According to r²SCAN, SrCaPd2H2 in P4mm has a crystallographic density Dx of 5.74 g cm⁻³, an energy relative to competing phases of 97 meV/atom, an E_coh of 3.38 eV/atom and a density of states at the Fermi energy of 0.24 per eV per atom.